Calculated properties

When O vacancy with 2 added H atoms near the monoclinic HfO<sub>2</sub>(001)/amorphous SiO<sub>2</sub> interface (0.7 Å inside the m-HfO<sub>2</sub> layer, measured from interface 1) is calculated with HSE06 (remark: one site in one model; a metastable level; this method missed its lab check), the (+2/+1) charge transition level above the VBM of monoclinic HfO<sub>2</sub> is 4.98 eV and the (+1/0) charge transition level above the VBM of monoclinic HfO<sub>2</sub> is 2.48 eV.